Formula, Symmetry, Functional, Remark, Energy measured from that of the Pmma ordering with an unlike-pair fraction of 67% [meV per atom]
WMoO6, Pmm2, SCAN, doubtful: it includes the strain energy of another functional's geometry, -1.122